DFT results

With rev-vdW-DF2, we obtain for NbMoSe4 in P-6m2 (-2.4% biaxial strain in the (0001) plane) a cell volume per atom of 20.4 Å3/atom.
Calculations on Li2ZrMoO6 in R3 with PBEsol yield a cell volume per atom of 10.7 Å3/atom.